Q: What does LDA give for a neutral In-on-Co antisite (In_Co) in CoInSb [F-43m] (24-atom cell, from the pure elements) (remark: doubtful: it includes the strain energy of another functional's geometry)?
A: The formation energy is 0.8 eV.

Q: What does PBEsol give for a neutral Cu-on-Al antisite (Cu_Al) (next to 2 Al, 4 Cu, 3 Nb and 3 Ta) in Al2Cu2NbTa [Amm2] (36-atom cell, from the pure elements)?
A: The formation energy is 1.1 eV.